Calculations on a vacant gallium site in β-gallium oxide (on the Ga site with 4 O neighbours at a mean 1.84 Å, net spin 1 μB at charge 0 and 2 μB at charge -1, in a metastable form at charge 0) with HSE06 + one-dimensional multiphonon theory (remark: one charge is never the lowest (negative U); may be a broken-symmetry spin state; the carrier's state changes on the way, so the curve is extrapolated; the carrier changes its orbital on the way; from an extrapolated curve; other routes probably dominate; depends on where the coupling is taken; such values missed their lab check badly, and real capture can be far faster) yield an electron capture cross section by direct multiphonon emission at 300 K for the defect in charge state 0 of 1.3e-24 cm², an electron capture cross section by direct multiphonon emission at 450 K for the defect in charge state 0 of 8.3e-24 cm² and a direct multiphonon electron capture coefficient at 300 K for the defect in charge state 0 of 2.9e-17 cm³/s.
With DD-r²SCAN + one-dimensional multiphonon theory with HSE06 coupling, we obtain for a defect pair of an aluminum substitutional on silicon and a vacant carbon site in 4H-silicon carbide (on the hexagonal site of C and the quasi-cubic site of Si, net spin 0 μB at charge +1 and 1 μB at charge 0, in a metastable form at charge +1) (remark: other routes probably dominate; such values missed their lab check badly, and real capture can be far faster) a direct multiphonon hole capture cross-section at 300 K, charge state 0 of 5.8e-24 cm².
Calculations on a defect pair of a fluorine substitutional on nitrogen and a sulfur substitutional on nitrogen in gallium nitride (net spin 0 μB at charge +3 and 1 μB at charge +2, in a metastable form at charge +3) with HISS + one-dimensional multiphonon theory with HSE06 coupling (remark: one charge is never the lowest (negative U); the pair isn't bound at some charges; one vibration describes it poorly; the repulsion is overstated; such values missed their lab check badly, and real capture can be far faster) yield a direct multiphonon hole capture cross-section at 300 K, charge state +2 of 3.6e-22 cm².
Calculations on C on Al's site next to a vacancy of O in alpha-Al2O3 [R-3c] (net spin 1 μB at charge 0 and 2 μB at charge -1) with r²SCAN + one-dimensional multiphonon theory with HSE06 coupling (remark: it has rearranged away from the named sites; one charge is never the lowest (negative U); the same atoms are lower as another defect; a lower electronic state was found; the carrier changes its orbital on the way; one vibration describes it poorly; from an extrapolated curve; such values missed their lab check badly, and real capture can be far faster) yield an electron capture cross section by direct multiphonon emission at 300 K for the defect in charge state 0 of 4.9e-14 cm².